{"compound": "AgNiF3", "space_group": "Cmmm", "method": "r2SCAN+U", "density [g/cm³]": 6.13, "energy above competing phases [meV/atom]": 8}
{"compound": "TaMoO4", "space_group": "P2/c", "method": "r2SCAN", "density [g/cm³]": 8.08, "energy above competing phases [meV/atom]": 38, "cohesive energy [eV/atom]": 6.71}
{"compound": "K2GeO3", "space_group": "Cmc21", "method": "r2SCAN", "density [g/cm³]": 3.05, "cohesive energy [eV/atom]": 4.27, "measured": "K2GeO3 (phase not stated): density 3.4 g/cm³ (294.65 K)"}
{"compound": "CoAs2P", "space_group": "Immm", "method": "r2SCAN+rVV10", "density [g/cm³]": 6.18, "energy above competing phases [meV/atom]": 43, "cohesive energy [eV/atom]": 4.00}
{"compound": "LiSbSe2", "space_group": "Cm", "method": "r2SCAN", "density [g/cm³]": 4.87, "energy above competing phases [meV/atom]": 9, "cohesive energy [eV/atom]": 3.00}
{"compound": "Rb2PtCl4F2", "space_group": "I4/mmm", "method": "r2SCAN+rVV10", "density [g/cm³]": 4.20, "energy above competing phases [meV/atom]": 43, "cohesive energy [eV/atom]": 3.45}
{"compound": "MnZrS2", "space_group": "P63/mmc", "method": "r2SCAN", "density [g/cm³]": 5.02, "energy above competing phases [meV/atom]": 37, "cohesive energy [eV/atom]": 5.16, "states at Fermi level [per eV per atom]": 0.07}
{"compound": "RhPt3Zn4", "space_group": "I4/mmm", "method": "r2SCAN", "density [g/cm³]": 14.23, "energy above competing phases [meV/atom]": 10, "cohesive energy [eV/atom]": 4.14, "states at Fermi level [per eV per atom]": 0.19}
{"compound": "MnBr", "space_group": "C2/m", "method": "r2SCAN+U+rVV10", "density [g/cm³]": 4.38}
{"compound": "TlSbO4", "space_group": "I41md", "method": "r2SCAN+rVV10", "density [g/cm³]": 8.39, "cohesive energy [eV/atom]": 4.00}
{"compound": "Lu3Pd2PtP3", "space_group": "Amm2", "method": "r2SCAN", "density [g/cm³]": 11.09, "energy above competing phases [meV/atom]": 40, "cohesive energy [eV/atom]": 5.44, "states at Fermi level [per eV per atom]": 0.10}
{"compound": "CuScS2", "space_group": "P3m1", "method": "r2SCAN+D3", "density [g/cm³]": 4.03, "energy above competing phases [meV/atom]": -30}
{"compound": "Ba2Pt2Sn", "space_group": "Fdd2", "method": "r2SCAN", "density [g/cm³]": 9.28, "energy above competing phases [meV/atom]": 44, "cohesive energy [eV/atom]": 4.63, "states at Fermi level [per eV per atom]": 0.15}
{"compound": "hexagonal Ag2O", "space_group": "P-3m1", "system": "ISPIN = 1", "method": "r2SCAN", "density [g/cm³]": 9.02, "cohesive energy [eV/atom]": 2.91, "states at Fermi level [per eV per atom]": 0.62, "measured": "Ag2O (Pn-3m): density 7.14 g/cm³ (298 K), cohesive energy 849.32 kJ/mol, or 2.9342 eV per atom (enthalpy of atomisation at 298 K)"}
{"compound": "SmRhIn5", "space_group": "P4/mmm", "method": "r2SCAN", "density [g/cm³]": 8.47, "energy above competing phases [meV/atom]": -28, "states at Fermi level [per eV per atom]": 0.30}
{"compound": "Fr2MgI4", "space_group": "I4/mmm", "method": "r2SCAN+rVV10", "density [g/cm³]": 5.02, "energy above competing phases [meV/atom]": 31}
{"compound": "MgBeTe2", "space_group": "I-42d", "method": "r2SCAN+rVV10", "density [g/cm³]": 4.37, "energy above competing phases [meV/atom]": 38, "cohesive energy [eV/atom]": 3.38}
{"compound": "Na2PdS2", "space_group": "Cmc21", "method": "PBE", "density [g/cm³]": 3.50, "cohesive energy [eV/atom]": 3.25}
{"compound": "ordered GeTe0.5S0.5", "space_group": "Pc", "method": "PBE", "density [g/cm³]": 5.01, "cohesive energy [eV/atom]": 3.37}
{"compound": "PbF4", "space_group": "I41/a", "method": "r2SCAN+rVV10", "density [g/cm³]": 7.38, "energy above competing phases [meV/atom]": 7, "cohesive energy [eV/atom]": 3.43, "measured": "PbF4 (I4/mmm): density 6.7 g/cm³ (293 K), cohesive energy 3.02 eV per atom (heats of formation)"}
{"compound": "chalcopyrite In0.5Al0.5As", "space_group": "I-42d", "method": "r2SCAN+rVV10", "density [g/cm³]": 4.81, "energy above competing phases [meV/atom]": 0, "cohesive energy [eV/atom]": 3.61}
{"compound": "LiLa2VO6", "space_group": "C2", "method": "r2SCAN", "density [g/cm³]": 5.10, "energy above competing phases [meV/atom]": 39, "cohesive energy [eV/atom]": 6.33}
{"compound": "LiCoSO3F3", "space_group": "P-1", "method": "r2SCAN+U", "density [g/cm³]": 2.97, "energy above competing phases [meV/atom]": 24}
{"compound": "Ba2GaTaO6", "space_group": "R-3m", "method": "r2SCAN", "density [g/cm³]": 7.80, "energy above competing phases [meV/atom]": 23, "cohesive energy [eV/atom]": 6.18}